{"compound": "ordered zinc-blende Si0.5Ge0.5", "system": "Ag_i migration, 1+ charge state", "method": "DFT (r2SCAN)", "3D migration barrier [eV]": 0.40}
{"compound": "ordered crystalline ZnGaInO4", "system": "N_i migration, 3+ charge state", "method": "RPA+ on r2SCAN's orbitals", "remark": "this method missed its lab check", "E_m along [0 1 0] [eV]": 0.90}
{"compound": "SiC", "system": "Sn migration by the interstitial mechanism, 3C, charge +2", "method": "DFT (r2SCAN)", "remark": "The final single points moved r2SCAN's barrier by +0.29 eV, so it depends on the k-points, or on which electronic state a run finds; In r2SCAN another form that isn't compact lies up to 0.3 eV below the one that the barrier counts from; At the lowest form or the saddle a carrier is only weakly bound, and spreads over much of the supercell; At the highest saddle the closed shell isn't the lowest electronic state; this method missed its lab check", "3D migration barrier [eV]": 3.94}
{"compound": "fcc Au", "system": "vacancy-assisted diffusion of substitutional Al on Au sites", "method": "DFT (r2SCAN)", "3D migration barrier [eV]": 0.32, "highest TS energy among impurity hops [eV]": 0.32, "activation energy of the diffusion coefficient [eV]": 0.68, "vacancy formation energy [eV]": 0.46, "binding energy of the solute-vacancy pair (positive when bound) [eV]": 0.11, "experimental value": "Au (Fm-3m): activation energy of diffusion 144 kJ/mol (for Al, dilute)"}
{"compound": "413 MAX phase Ti4AlN3", "system": "N_i migration, path: the easiest", "method": "r2SCAN on a learned potential's paths", "migration barrier [eV]": 1.90}
{"compound": "bulk 2H-MoS2", "system": "vacancy-assisted diffusion of substitutional Cl on S sites, 1+ charge state", "method": "DFT (r2SCAN)", "remark": "In r2SCAN, at the highest saddle, a mostly empty level lies below the host's valence edge, so the defect may not quite hold this charge there; this method missed its lab check", "E_m in the (0 0 1) plane [eV]": 2.83}
{"compound": "hexagonal La2O3", "system": "Zn_i migration, 2+ charge state", "method": "DFT (r2SCAN)", "remark": "The lowest form's or the saddle's largest moves, in the smaller cell and then in HSE06, add up to over 0.8 Å, so HSE06's value is less sure", "E_m in the (0 0 1) plane [eV]": 0.30, "upper-bound migration barrier for 3D percolation [eV]": 1.73}
{"compound": "orthorhombic YF3", "system": "O_i migration, neutral charge state", "method": "hybrid DFT (HSE06)", "remark": "In earlier runs, with structures that HSE06 relaxed itself, its barrier was 0.74 eV, so r2SCAN's may not suit this or the later methods; this method missed its lab check", "3D migration barrier [eV]": 0.86}